DFT results

optB88-vdW//rev-vdW-DF2 predicts that cyclo[CH(SiH)CHCHCHCH](ads) → C5H5(ads) + SiH(ads) over Si/Ti-terminated Ti₅Si₃ (0001) (remark: not checked against measurements; the program warned about an electronic state) has a ΔE_rxn (species adsorbed separately) of -1.18 eV. rev-vdW-DF2 gives the reaction Al(CH3CH(CH2)CH3)3Cl* + NiCl* → Al(CH3CH(CH2)CH3)2Cl* + Ni(CH3CH(CH2)CH3)Cl* on Al-terminated Ni2Al3(10-11) (remark: this method puts whole depositions too far uphill) a ΔE_rxn (species adsorbed separately) of -0.53 eV. RPBE//rev-vdW-DF2 predicts that the reaction Ru(Me-amd)2(CO)2* → Ru(CH3NC(CH3)NCH2)(Me-amd)(CO)2* + H* on Ru(0001) (Me-amd: N,N'-dimethylacetamidinate) (remark: this method puts whole depositions too far uphill) has a ΔE_rxn (species adsorbed separately) of -0.42 eV. ωB97M-V//r2SCAN+rVV10 gives the reaction Te (adatom) + P (top layer) → Te (top layer) + P (adatom) (an adatom's exchange into the top layer) on GaP(110) surface without adsorbates (1.25 nm² cell) (remark: not checked against measurements) a ΔE_rxn of 0.68 eV.